DFT results

At the r2SCAN+SOC level, CoPd5Pt6 [Immm] shows a Co orbital moment for magnetization along the b axis of 0.086 Bohr magnetons and an orbital magnetic moment of cobalt with spins along the a axis of 0.053 Bohr magnetons. At the r2SCAN with HSE06 band edges level, interstitial cobalt (Co(i)) in CoBO3 [R-3c] (remark: further charges may be stable) shows a (0/2+) thermodynamic transition level above the valence band edge of 1.87 eV and a (0/2+) thermodynamic transition level below the conduction band edge of 1.40 eV. At the DFT-r2SCAN level, Ir-193 Mossbauer data on IrZnBi [I4/mmm] shows a Mössbauer quadrupole splitting of iridium of -2.45 mm/s, a zz component of the Ir electric-field-gradient tensor in its principal axis system of -15.9 ×10²¹ V/m² and an asymmetry parameter of the electric field gradient at Ir of 0.00. At the r2SCAN+SOC level, ScMnSn [P-62m] shows an orbital moment μL of Sc for spins parallel to [1 0.61 0] of -0.004 Bohr magnetons, an orbital moment μL of Mn for spins parallel to [1 0.61 0] of 0.020 Bohr magnetons, an orbital moment μL of Sc for spins parallel to [−0.15 1 0] of -0.004 Bohr magnetons and an orbital moment μL of Mn for spins parallel to [−0.15 1 0] of 0.016 Bohr magnetons. According to r2SCAN+U shifted to the HSE06 gap, KCa2CeBr8 [P2/m] has a lowest photon energy with direct absorption coefficient α_dir ≥ 1 μm⁻¹ of 5.86 eV, a theoretical absorption edge offset above Eg of 1.02 eV, a lowest photon energy with direct absorption coefficient α_dir ≥ 10 μm⁻¹ of 7.50 eV, an absorption coefficient at 589 nm from direct transitions of 0.00 per μm and an ideal solar cell efficiency for a 0.5 μm thick absorber with direct absorption only of 0.0 %. At the r2SCAN+SOC level, ScFe2C2 [Fddd] shows a Fe orbital moment for magnetization along the c axis of 0.005 Bohr magnetons. At the DFT-r2SCAN level, NiPt4Cu4 [I4/mmm] shows a zz component of the Pt electric-field-gradient tensor in its principal axis system of 5.99 ×10²¹ V/m² and an asymmetry parameter of the electric field gradient at Pt of 0.08. According to DFT-r2SCAN, La12Co6Ga [Im-3] has a mean spins by Hirshfeld partitioning (Co) of 0.84 μB. At the DFT-HSE06 level, CaBiF6 [R-3] shows a theoretical band gap Eg of 1.5 eV. According to DFT-HSE06, Ag2CdF6 [P-1] has a maximum magnitude of the atomic-sphere moment μ(Ag) of 0.62 Bohr magnetons and a maximum magnitude of the atomic-sphere moment μ(F) of 0.11 Bohr magnetons. At the DFT-r2SCAN level, the 193Ir Mössbauer spectrum of Fe4Rh3Ir [Pmmm] shows a Mössbauer quadrupole splitting of iridium of -0.18 mm/s, a zz component of the Ir electric-field-gradient tensor in its principal axis system of -1.04 ×10²¹ V/m² and an asymmetry parameter of the electric field gradient at Ir of 0.95. According to r2SCAN+rVV10 with HSE06 band edges, Fm-3m PbS(100) on Fm-3m K2PtCl6(100) (remark: this method missed its lab check) has a conduction band lineup (PbS measured from K2PtCl6) of -0.40 eV. At the r2SCAN+rVV10 and r2SCAN level, Sr2HfS4 [Pbam] shows a polaron mass for electrons of 1.4 m₀. At the r2SCAN+rVV10 with HSE06 band edges level, monolayer Bi2Te2Se stacked on monolayer MoS2 shows a conduction band lineup (Bi2Te2Se measured from MoS2) of -0.972 eV. According to DFT-HSE06, an arsenic vacancy (V(As)) in chalcopyrite CdSiAs2 [I-42d] (remark: further charges may be stable) has a (+/3+) thermodynamic transition level above the valence band edge of 0.02 eV, a (+/3+) thermodynamic transition level below the conduction band edge of 1.41 eV, a (0/+) thermodynamic transition level above the valence band edge of 0.33 eV, a (0/+) thermodynamic transition level below the conduction band edge of 1.10 eV, a (-/0) thermodynamic transition level above the valence band edge of 0.43 eV and a (-/0) thermodynamic transition level below the conduction band edge of 1.00 eV. At the r2SCAN+rVV10 level, Sc2C (10-10) (P-3m1) on a SiO2 (10-10) (P3_221) substrate shows an interface dipole Δ of -0.57 eV. At the r2SCAN+U shifted to the HSE06 gap level, Ca2VWO6 [I4/m] shows a theoretical absorption edge offset above Eg of 0.18 eV, a lowest photon energy with direct absorption coefficient α_dir ≥ 10 μm⁻¹ of 1.33 eV, an absorption coefficient at 589 nm from direct transitions of 21 per μm and an ideal solar cell efficiency for a 0.5 μm thick absorber with direct absorption only of 25.1 %. According to DFT-r2SCAN, amorphous Al0.8Y0.2O1.29N0.14 on 4H-SiC (remark: a learned potential made the glass) has a density ρ of the insulating film of 3.499 g/cm3 and an ion-clamped dielectric constant of the insulator of 3.098. According to r2SCAN+SOC, VFe2Pd5 [Pbam] has a Fe orbital moment for magnetization along the b axis of 0.062 Bohr magnetons, a V orbital moment for magnetization along the c axis of 0.008 Bohr magnetons and a Fe orbital moment for magnetization along the c axis of 0.057 Bohr magnetons. At the DFT-r2SCAN level, a neutral Ge vacancy in NbFe6Ge6 [P6/mmm] (site 2d at 1/3 2/3 0.5, Ge-rich) shows an E_form of 1.0 eV. According to DFT-r2SCAN, Ba2Sr3Mg2 [Cmmm] has a bare plasma frequency ωpl of 2.13 eV, a √⟨v_F²⟩ of 3.71 ×10⁵ m/s, a product of resistivity and mean free path of 44.3 ×10⁻¹⁶ Ω m², a minimum plasma frequency of 1.08 eV, a highest plasma frequency ωp in any direction of 2.55 eV and a product of resistivity and electron mean free path along the most favourable axis of 32.4 ×10⁻¹⁶ Ω m². According to r2SCAN+SOC, Zr2FeAg [P4/mmm] has a MCA constant of -0.098 MJ/m³ and a MAE of -0.045 meV per magnetic atom. At the DFT-r2SCAN level, Y3AuGa3Ge2 [P-62m] shows a zz component of the Au electric-field-gradient tensor in its principal axis system of -8.31 ×10²¹ V/m², an asymmetry parameter of the electric field gradient at Au of 0.00, an Au quadrupolar coupling magnitude of 110 MHz and a highest Au NQR frequency of 55.0 MHz. At the DFT-r2SCAN level, Au-197 Mossbauer data on RbNa2AuO2 [Pnnm] shows a Mössbauer quadrupole splitting of gold of -5.94 mm/s, a zz component of the Au electric-field-gradient tensor in its principal axis system of -56.0 ×10²¹ V/m² and an asymmetry parameter of the electric field gradient at Au of 0.00. According to r2SCAN+SOC, Hf4Fe2Ga5 [P2/m] has an orbital moment μL of Fe for spins parallel to [1 0 0.08] of 0.044 Bohr magnetons. At the HSE06+SOC level, CaAuP [P63/mmc] shows an undoped conductivity σ along lattice vector a divided by scattering time τ at 300 K of 6.2 ×10¹⁸ per Ω m s, an undoped conductivity σ along lattice vector a divided by scattering time τ at 600 K of 9.9 ×10¹⁸ per Ω m s, an undoped conductivity σ along lattice vector a divided by scattering time τ at 900 K of 16 ×10¹⁸ per Ω m s, a ratio of c-axis electrical conductivity to relaxation time at 300 K without doping of 0.45 ×10¹⁸ per Ω m s, a ratio of c-axis electrical conductivity to relaxation time at 600 K without doping of 1.8 ×10¹⁸ per Ω m s and a ratio of c-axis electrical conductivity to relaxation time at 900 K without doping of 4.0 ×10¹⁸ per Ω m s. According to HSE06+SOC, conduction electrons in Rb3Ta(O2)4 [I-42m] has an absolute Seebeck coefficient S(T = 300 K) at doping level N = 1e+18 cm⁻³ of -585 uV/K, an absolute Seebeck coefficient S(T = 300 K) at doping level N = 1e+19 cm⁻³ of -388 uV/K, an absolute Seebeck coefficient S(T = 300 K) at doping level N = 1e+20 cm⁻³ of -210 uV/K and an absolute Seebeck coefficient S(T = 300 K) at doping level N = 1e+21 cm⁻³ of -93 uV/K. According to DFT-r2SCAN, AuSb(PO4)2 [C2/m] has a zz component of the Au electric-field-gradient tensor in its principal axis system of -28.5 ×10²¹ V/m², an asymmetry parameter of the electric field gradient at Au of 0.04, an Au quadrupolar coupling magnitude of 377 MHz and a highest Au NQR frequency of 188 MHz. At the DFT-r2SCAN level, the 193Ir Mössbauer spectrum of Ni5Ir [Cmmm] shows a Mössbauer quadrupole splitting of iridium of -0.39 mm/s, a zz component of the Ir electric-field-gradient tensor in its principal axis system of -2.41 ×10²¹ V/m² and an asymmetry parameter of the electric field gradient at Ir of 0.54. At the DFT-r2SCAN level, PdAuAl2 [P4/mmm] shows a zz component of the Au electric-field-gradient tensor in its principal axis system of -5.09 ×10²¹ V/m² and an asymmetry parameter of the electric field gradient at Au of 0.00. At the r2SCAN+U level, V2O3F [Cmcm] shows a √⟨u²⟩ per Cartesian component for V at 298 K of 0.065 angstrom, a √⟨u²⟩ per Cartesian component for O at 298 K of 0.079 angstrom and a √⟨u²⟩ per Cartesian component for F at 298 K of 0.091 angstrom. At the DFT-r2SCAN level, KSr3PtO6 [R-3c] shows a magnon stiffness of 411 meV Å² and an exchange stiffness constant Aex of 1.0 pJ/m.